Task: estimate the PET-MAD-S 1.6 (machine-learned potential) result for ScInZnN (space group Cmcm).
Answer: highest zone-centre vibration of the computed cell 505.2 cm⁻¹

Task: estimate the HSE06 hybrid DFT result for Pt incorporated on the Fe sublattice in YFe2SiP (space group I4mm) (on 1 of 10 sublattice sites) (remark: doubtful: it includes the strain energy of another functional's geometry).
Answer: substitution energy -2.24 eV